DFT results

Compound, Space group, Case, Method, Remark, Result
In3B2P5, #166, -, r2SCAN, -, volume per atom 19.7 Å^3/atom
calcium molybdenum nitride CaMoN2, #59, -, PBEsol, -, Debye temperature from elastic constants 569.2 K
U-Sn compound USn, #141, -, PBEsol, -, formation energy from the elements 0.11 eV per atom
WPO4F, #15, -, PBEsol, -, volume per atom 13.4 Å^3/atom
MgZn7S7Se, P3m1, -, PBEsol+D3(BJ), -, formation energy from the elements -0.90 eV per atom
ruthenium bismuth oxide Ru2BiO6, #162, +1% (0001) biaxial strain, SevenNet-0 (machine-learned potential), -, volume per atom 12.9 Å^3/atom
copper difluoride, #139, -, PBEsol, not the ground state, computed E_gap 0.00 eV
V-Zn compound V3Zn2, #139, +0.5% [110] uniaxial strain, r2SCAN, -, average lateral strain -0.264 %
CoNiFe6, Cmmm, +4.5% shear strain between [010] and [100], MEAM (force field), -, strain energy per atom 9.479 meV atom⁻¹; shear stress 5.827 GPa
CaO6I2, #15, -, DD-r2SCANH, -, computed E_gap 5.87 eV
Cu2V2Se3S3, #6, -, vdW-DF3-opt2, -, computed E_gap 0.00 eV
C12O12Ru4S4, I-43m, at 3 GPa, rVV10, -, electron effective mass m* 2.67 m₀